Simulation summary

## cobalt thorium iodide CoTh₂I₂ [C2/m, monoclinic]
r²SCAN+rVV10 results
E_f: -0.89 eV per atom

## La-Al-Sn compound La₃Al₃Sn₂ [Cmcm, orthorhombic]
r2SCAN results
E_f: -0.62 eV per atom

## Pt3Cu5 [Cmmm]
r2SCAN results
E_f: -0.15 eV per atom

## zirconium copper silicide Zr₂CuSi₄ [Cmcm, orthorhombic]
r2SCAN results
E_f: -0.60 eV per atom

## Cr₂(PO₄)₃ [P2₁/c, monoclinic]
r²SCAN+U results
E_f: -2.16 eV per atom

## Ba-Cu-Sn compound BaCu₂Sn₂ [C2/m, monoclinic]
r2SCAN results
E_f: -0.38 eV per atom

## C₃₈H₂₀N₄O₂ [P1̄, triclinic]
r²SCAN+rVV10 results
E_f: 0.04 eV per atom

## Ba6PtAs2N [P21/c]
r²SCAN+rVV10 results
E_f: -1.00 eV per atom